DFT results

1. amorphous SiO2 with 4.1 OH/nm², tetrakis(dimethylamido)hafnium adsorbed on a full inhibitor layer of butylphosphonic acid (bound by BuPO3H2 + OH* → PC4H10O3* + H2O; 3.4 per nm²), cell footprint 1.45 nm²: HSE06-D3(BJ)//r2SCAN+rVV10 (remark: not checked against measurements; one patch of a glass that a learned potential made; the slab has a lower form) energy change on adsorption of the intact molecule (negative if bound) -0.83 eV